Co3 Fe3 Mn1(11-20) (space group R3m, #160), 3.7-Å-thick slab / r²SCAN (remark: doubtful) / surface energy: 2.23 J/m2
As2 In5 N1 P2(010) (space group Cm, #8), 4.1-Å-thick slab / SevenNet-l3i5 (machine-learned potential) / surface energy: 0.40 J/m2